Computed values

According to RPBE, interstitial diffusion of C along the (113) twin boundary of the C54 phase of TiSi2 (a < b < c) (remark: not checked against measurements) has a migration energy barrier in the [1-10] direction of 1.61 eV, an Em (in-plane, ⊥ [1-10]) of 1.73 eV, a migration barrier along the easiest direction, referenced to bulk of 0.77 eV and a migration barrier in the easiest direction minus the bulk's, plus the segregation energy of -1.01 eV.